reaction Ru(CH2CHCHCH2)(PhEt)* + O* → Ru(CH2CHCHCH)(PhEt)* + OH* on Ru(10-15), PhEt: ethylbenzene | optB88-vdW//rev-vdW-DF2 (remark: this method puts whole depositions too far uphill) | energy of reaction with all species adsorbed separately -1.07 eV
amorphous SiO2 with 4.1 OH per 100 Å² of surface, tetrakis(ethylmethylamido)hafnium adsorbed, surface cell area 1.45 nm² | transition-state theory on HSE06-D3(BJ)//r2SCAN+rVV10 (remark: not checked against measurements; one patch of a glass that a learned potential made; the slab has a lower form) | kB T² d ln k_des/dT for molecular desorption at 250 °C 1.39 eV | log10 k_des (k_des in s⁻¹) for desorption of the intact molecule at 150 °C 5.3 | log10 k_des (k_des in s⁻¹) for desorption of the intact molecule at 250 °C 8.5 | log10 k_des (k_des in s⁻¹) for desorption of the intact molecule at 350 °C 10.7 | log10 k_des (k_des in s⁻¹) for desorption of the intact molecule at 450 °C 12.2
amorphous InGaZnO4, O atom (bonded to 1 In and 2 Ga; 3.78 Å from the defect) at interstitial H (charge -1; as H on metal; nearest metals Zn at 1.7 Å, In at 1.8 Å, Zn at 2.8 Å, In at 2.8 Å and Ga at 2.9 Å) | DFT (r2SCAN) (remark: such values missed their lab check; a learned potential made the glass; usually not the lowest form at this charge) | ¹⁷O NMR quadrupolar coupling parameter C_Q 4.55 MHz | asymmetry parameter η of the electric field gradient tensor 0.27
Ni_Mo in MoSi2(112) (tetragonal, Si-terminated, site depth 3.1 Å) | BEEF-vdW on rescaled rev-vdW-DF2 geometries (remark: the same calculation in rev-vdW-DF2 missed its lab check on pure metals) | substitutional defect formation energy E_f (μ_Ni from ferromagnetic bulk Ni, μ_Mo from bulk Mo) 1.35 eV | energy change on moving the impurity to this site from an equivalent site 5.0 Å below the surface -0.52 eV
amorphous Al2O3 with 7.2 OH per 100 Å² of surface, HfCl4 adsorbed on a full inhibitor layer of butylphosphonic acid (bound by BuPO3H2 + OH* → PC4H10O3* + H2O; 5.4 per nm²), 1.11 nm² surface unit cell, gas-phase pressure of 10 Pa | transition-state theory on ωB97M-V//r2SCAN+rVV10 (remark: not checked against measurements; one patch of a glass that a learned potential made; the reference layer relaxed to a lower form; the slab has a lower form; with estimated vibrations) | log10 of the equilibrium fractional coverage of the molecular (non-dissociated) precursor state at 250 °C, ignoring its reactions -9.0
substitutional N at a lattice site 4.0 Å below the stepped Mo(321) surface, relaxed N position: off-site | rev-vdW-DF2 (remark: this method missed its lab check on pure metals) | substitutional impurity formation energy (μ_N set by gaseous NH3 minus 3/2 H2, μ_Mo by bulk solid Mo) 2.21 eV
glassy Ga2O3, Ga atom (neighbours O at 1.85, 1.86 and 1.90 Å; nearest metal Ga at 2.87 Å; 1.68 Å from the defect) with the most spin in its sphere at an O vacancy (charge +1; the missing O was bonded to 3 Ga; nearest metals Ga at 1.7 Å, Ga at 2.0 Å, Ga at 2.3 Å, Ga at 3.1 Å and Ga at 3.6 Å) | HSE06 on r2SCAN geometries (remark: a learned potential made the glass; this form is never the stable one in HSE06) | l = 0 component of the spin population in the atom's PAW augmentation sphere 0.102 electrons | on-site p spin magnetisation within the PAW radius 0.101 electrons | d spin density integrated over the atom's PAW sphere 0.017 electrons
amorphous HfO2 with 6.7 OH per 100 Å² of surface, reaction O-H* + ZrCl4 → O-ZrCl3* + HCl, 1.19 nm² surface unit cell, gas-phase pressure of 10 Pa | transition-state theory on ωB97M-V//r2SCAN+rVV10 (remark: r2SCAN+rVV10 missed its lab check on sticking probabilities; one patch of a glass that a learned potential made; with estimated vibrations) | log10 of the reaction probability per impingement at T = 250 °C 0.0
uncovered, distorted (100) face of TaN in its cubic phase, C atom (bonded to H and 2 C, and to Ta of the surface; C-C 1.37 to 1.49 Å, C-surface Ta 2.78 Å; one of 2 alike) of intact adsorbed pyridine, areal coverage of 0.65 per square nanometer | PBEsol ΔSCF on r2SCAN+rVV10 geometries (remark: not checked against measurements; the thin slab distorts; the surface is metastable, as it has a lower form; the slab is probably too thin, so it may be 0.4 eV off) | core-level C 1s binding-energy shift (relative to C bonded to H and 2 C in gaseous pyridine, 1.39 and 1.39 Å from its heavy neighbours, after adding the adsorbate-free surface's work function) -2.70 eV
short-circuited Al(001)/KNbO3(001)/Al(001) capacitor with a tetragonal P4mm film, 17 cation planes thick, ending in KO, fcc Al strained to fit the film, abrupt single-domain model, planes counted from the interface that the polarization points away from | r2SCAN+rVV10 (remark: not checked against measurements; an electrode reconstructed) | out-of-plane polar cation–anion displacement δz in cation plane 13 0.00 Å | out-of-plane polar cation–anion displacement δz in cation plane 14 -0.02 Å | out-of-plane polar cation–anion displacement δz in cation plane 15 -0.04 Å | out-of-plane polar cation–anion displacement δz in cation plane 16 -0.04 Å | out-of-plane polar cation–anion displacement δz in cation plane 17 -0.29 Å
Ni_i in amorphous Si3N4, average of the lowest-energy sites of the cells | HSE06 on r2SCAN geometries (remark: not checked against measurements; a learned potential made the glass; the guest binds to a flaw of the glass in some cells; charge or spin leaves the guest in some cells) | (0/-) thermodynamic transition level above the valence band edge 2.83 eV
boron-containing Σ = 3 (112)[1-10] symmetrical tilt boundary in face-centred cubic Rh, interstitial solute, areal density 1.41 nm⁻² | r2SCAN + Landauer transport (remark: this method missed its lab check on pure metals' clean boundaries; may not be converged) | impurity-induced excess boundary resistance (resistance × area) -0.005 fΩ m² | specific resistance (resistance × area) 0.363 fΩ m² | mean electron reflectance 45.6 % | conductance per area from the Landauer formula 1.257 ×10¹⁵ S/m²
a-Al2O3 on a-InGaZn4O7, Al atom (bonded to 5 O at 1.82 to 1.97 Å; 2.6 Å from the defect's centre; 1.9 Å into the amorphous Al2O3 from the interface) at interstitial H (charge +1; 1.1 Å into the amorphous Al2O3 from the interface) in a stack | PBEsol ΔSCF on HSE06 geometries (remark: atoms' shifts narrowly missed their lab check; one small model of the interface; the frozen core made Al's shifts 12% off in test molecules) | Al 2p chemical shift from the average binding energy in the bulk-like region of the amorphous Al2O3 in the absence of the defect 0.78 eV | initial-state term of the Al 2p XPS chemical shift, measured from the mean peak position within the amorphous Al2O3 layer of the model without the defect 0.87 eV | screening contribution to the Al 2p binding-energy shift with respect to the average inside the a-Al2O3 without the defect -0.09 eV
wurtzite aluminum nitride, O dopant on a N site, q = +1, defect density 1×10²⁰ cm⁻³, without phonon-carrier scattering, orientational average | PBEsol (partly with r2SCAN force constants) + T-matrix and Boltzmann transport (remark: the same calculation in r2SCAN missed its lab check on dopants that give free carriers; the defect's scattering is probably a little low) | phonon thermal conductivity kph at room temperature for a Casimir length of 20 nm 33.0 W m⁻¹ K⁻¹ | phonon thermal conductivity kph at room temperature for a Casimir length of 100 nm 85.4 W m⁻¹ K⁻¹ | phonon thermal conductivity kph at room temperature for a Casimir length of 1000 nm 180 W m⁻¹ K⁻¹
4H-silicon carbide, Si vacancy defect neighboring a Cl dopant on a C site, 4H polytype, charge +1, spin 1, on the hexagonal site of Si and the quasi-cubic site of C, about Cs symmetry, nucleus: Cl with 3 Si at 2.26 to 2.29 Å, part of the defect, 3.05 Å from the atom with the most spin | hybrid DFT (HSE06) (remark: the isotropic part lacks core polarization; in a test radical the isotropic part was over 25% off the all-electron value) | smallest-magnitude principal value of the ³⁵Cl hyperfine tensor -9.38 MHz | principal component of A(³⁵Cl) with the second-largest magnitude -9.53 MHz | largest-magnitude principal value of the ³⁵Cl hyperfine tensor -9.89 MHz
otherwise H-saturated Si(111) surface, band of the antisymmetric Ge-H stretch of GeH3 bonded to Si (2 modes per cell) at the reacting site after the step GeH4(g) → GeH3* + H* (at two neighbouring top atoms (bare Si and bare Si)), 1.2 nm² surface cell | rev-vdW-DF2 (remark: the product may have lower forms) | mean bond length ⟨r⟩ of the stretching bonds 1.542 Å
amorphous 1:1:2 indium-gallium-zinc oxide, O atom (bonded to 1 In, 1 Ga and 2 Zn; 2.72 Å from the defect) at an O vacancy holding one H (charge +1; as H on metal; the missing O was bonded to 1 In and 3 Zn; nearest metals Zn at 1.8 Å, In at 2.1 Å, Zn at 2.3 Å, Zn at 2.5 Å and Zn at 3.6 Å) | DFT (r2SCAN) (remark: such values missed their lab check; a learned potential made the glass) | ¹⁷O NMR quadrupolar coupling parameter C_Q 3.25 MHz | asymmetry parameter η of the electric field gradient tensor 0.20
gaseous NiCl(NH2)⁺, doublet, cation of: amidochloronickel | r2SCAN-D4//ωB97X-D3(BJ) (remark: a ground state's spin is unsure) | quartet-state electronic energy with respect to the doublet state 0.00 eV
gas-phase ion-pair formation e⁻ + C5Me5H → C9H13⁺ (SMILES CC1=C(C)C(C)=C(C)[CH]1) + CH3⁻ + e⁻, parent molecule: pentamethylcyclopentadiene | ωB97M-V//ωB97X-D3(BJ) (remark: not checked against measurements; a ground state's spin is unsure) | thermochemical reaction threshold ΔE(0 K) 9.96 eV
gaseous Ge2⁻, doublet, anion of: digermanium | ωB97X-D3(BJ) | vibrational zero-point energy 0.022 eV | harmonic vibrational frequency 362 cm-1
the gas-phase dissociative electron attachment e⁻ + AsMe2(NHMe) → AsMe2 + NHMe⁻ | r2SCAN-D4//ωB97X-D3(BJ) (remark: not checked against measurements) | thermochemical reaction threshold ΔE(0 K) 2.17 eV
(001) surface of CuCl2, reaction Cu* + CO(g) → Cu(CO)* at a top Cu atom (originally bonded to 4 Cl), 1.67 nm² supercell | rev-vdW-DF2//r2SCAN+rVV10 (remark: not checked against measurements; a lower magnetic state may exist; an electron also moves, which the equation doesn't show; its electronic state is in doubt) | ΔE_uptake of the ligand -0.02 eV
ethylenediamine-assisted hydrolysis of the Si–O bond in Si(OH)F2-OSiH3 (SiO2 cluster model) in aqueous solution, 3 extra explicit H2O, [etchant] = 1 M, associative pathway | LC-ωPBE-D3(BJ)/SMD//B3LYP-D4 (remark: this method missed its lab check) | ΔG‡ at 25 °C (maximum rise in G from the reactants or any prior on- or off-path minimum) 46.3 kJ mol⁻¹ | log10 of the per-bond transition state theory rate in s⁻¹ at 25 °C in 1 M etchant 4.7
beta-Si3N4 (0001) surface, 6.0 NH2/nm² + 6.0 NH/nm², reaction Hf-N-H* + BCl3 → Hf-N-BCl2* + HCl (next cycle's ligand exchange; following N-H* + HfCl4 → N-HfCl3* + HCl and then N-HfCl3* + NH3 → N-HfCl2(NH2)* + HCl and then N-HfCl2(NH2)* + NH3 → N-HfCl(NH2)2* + HCl and then N-HfCl(NH2)2* + NH3 → N-Hf(NH2)3* + HCl; the grafted Hf is bonded to one N and two NH2 of the surface), 1.50 nm² supercell | HSE06-D3(BJ)//r2SCAN+rVV10 (remark: not checked against measurements) | adsorption energy before reaction (negative if bound) -2.54 eV | reaction energy from separated reactants to separated products -1.79 eV | reaction energy excluding product desorption (separated reactants to adsorbed products) -2.36 eV | desorption energy of the gaseous product 0.56 eV